DFT results

When the acid ionization of [Sr(SO₄)(H₂O)₇] to [Sr(SO₄)(OH)(H₂O)₅]⁻ and H⁺ with loss of H₂O in aqueous solution (ligand, in any protonation state: sulfate) is calculated with PBE0-D3(BJ)/SMD//B3LYP-D4 with no outer waters and a literature proton hydration energy (remark: the same calculation in ωB97M-V/SMD missed its lab check; the method's mean absolute error on like measurements is 4.1 log units), the pKa (25 °C) is 18.9.